Computed values

At the LDA level, KBaAs (No. 216) (keeping the KBaSb lattice) shows a bulk modulus of 13 GPa.
At the PBEsol level, CuCrTe2 (No. 166) (P = 4 GPa) shows a density of states within about 0.2 eV of the Fermi level of 0.387 states/eV per atom, a mean Fermi velocity of 3.991 10⁵ m/s, a spin polarisation near the Fermi level of -22.51 % and a largest spin moment on one atom of 2.670 μB.